Simulation summary

Calculations on Ba3Ca4Sn4 (Immm) with r2SCAN+rVV10 yield a ΔHf of -0.82 eV/atom.